Q: What does HSE give for NiCo2Ru in No. 160 (remark: doubtful: the run may have ended in a false, metastable or unconverged electronic or spin state)?
A: The electronic DOS in a window of about ±0.2 eV centered on the Fermi energy is 0.428 states/eV per atom, the spin polarization around the Fermi energy is -38.46 % and the largest atomic spin magnetic moment is 2.098 Bohr magnetons.

Task: estimate the r²SCAN result for AlPtLi2(110) in No. 216 (8.5 Å slab).
Answer: electronic DOS in a window of about ±0.2 eV centered on the Fermi energy 0.333 states/eV per atom